Calculations on the gallium telluride Ga5Te6 (space group C2/m) with MACE-MPA-0 (machine-learned potential) yield a bulk modulus K of 41 GPa.
Calculations on PbZn2SeTe2 (space group P3m1) with SevenNet-0 (machine-learned potential) yield a bulk modulus K of 36 GPa.
Calculations on the yttrium aluminum sulfide Y4AlS3 (space group I4/mmm) (using the Y4InS3 cell parameters) with HSEsol yield a bulk modulus K of 74 GPa.
With MACE-MPA-0 (machine-learned potential), we obtain for ordered AlP0.4Sb0.6 (space group Imm2) a bulk modulus K of 66 GPa.
With PET-OMAD-S (machine-learned potential), we obtain for TiIrCu4 intermetallic (space group F-43m) a bulk modulus K of 194 GPa.
Calculations on MoCr4In intermetallic (space group F-43m) (using the MoCr4Al cell parameters) with r2SCAN meta-GGA yield a bulk modulus K of 290 GPa.
Calculations on C14H8S2 (space group P2_1/c) (using the C14H8Se2 cell parameters) with HSE06+D3(BJ) yield a bulk modulus K of 7 GPa.
With PET-MAD-S 1.6 (machine-learned potential), we obtain for HgZn4S3Se2 (space group I-4m2) a bulk modulus K of 66 GPa.